Computed values

## Cs4AuSF (space group I4mm, No. 107)
r²SCAN+rVV10 results
formation energy per atom: -1.42 eV per atom

## LiNpBr5 (space group C2/c, No. 15)
r²SCAN+rVV10 results
formation energy per atom: -1.60 eV per atom

## CoMnCr2O6 (space group R3, No. 146)
r²SCAN+U results
formation energy per atom: -2.01 eV per atom

## Fr2MnTiS4 (space group Fddd, No. 70)
r²SCAN+rVV10 results
formation energy per atom: -1.49 eV per atom

## LaMg9Zn3 (space group C2/m, No. 12)
r2SCAN meta-GGA results
formation energy per atom: -0.14 eV per atom

## Sr5V3O12Br (space group P63/m)
r2SCAN meta-GGA results
formation energy per atom: -3.10 eV per atom

## VPd6Bi (space group P4/mmm, No. 123)
r2SCAN meta-GGA results
formation energy per atom: -0.25 eV per atom

## CeNi9Si2 (space group I4_1/amd, No. 141)
r2SCAN meta-GGA results
formation energy per atom: -0.45 eV per atom

## TaNb6Zn (space group Pm-3, No. 200)
r2SCAN meta-GGA results
formation energy per atom: -0.01 eV per atom

## monoclinic RDP (space group P2_1/c, No. 14)
r2SCAN meta-GGA results
formation energy per atom: -1.95 eV per atom
measured: RbH2PO4 (I-42d): formation enthalpy -1562.9 kJ/mol (298 K)

## PdPt (space group Pmmn, No. 59)
r2SCAN meta-GGA results
formation energy per atom: -0.03 eV per atom

## EuCuCmTe3 (space group Cmcm)
r²SCAN+rVV10 results
formation energy per atom: -1.33 eV per atom

## NaAgVBr6 (space group C2, No. 5)
r²SCAN+U+rVV10 results
formation energy per atom: -0.93 eV per atom

## KNiPuF6 (space group P312, No. 149)
r²SCAN+U results
formation energy per atom: -3.20 eV per atom

## La9Mg5Ni4 (space group P4/mmm, No. 123)
r2SCAN meta-GGA results
formation energy per atom: -0.17 eV per atom

## Y4PtGe8 (space group Pmm2, No. 25)
r2SCAN meta-GGA results
formation energy per atom: -0.71 eV per atom